We ran r2SCAN on the (101) surface of CsAlTe2 (I4/mcm) (13.9 Å film) and found that its calculated minimum vertical band gap is 2.690 eV.

When the (100) surface of Pd3Au3Cu2 (Immm) (9.8 Å film) is calculated with HSE06, the WF is 5.03 eV.